DFT results

According to LAK, neutral interstitial O (O_i) in Nb5Ge3 (P6_3/mcm, hexagonal) (calculated in a cell of 32 atoms) has a density of states within about 0.4 eV of the Fermi energy of 0.551 states/eV per atom.

At the DFT-HSE06 level, AgSnMnTe3 (P21/m) shows a density of states within about 0.4 eV of the Fermi energy of 0.285 states/eV per atom, a spin polarization near the Fermi level of 64.94 % and a highest spin moment of any atom of 4.351 μ_B.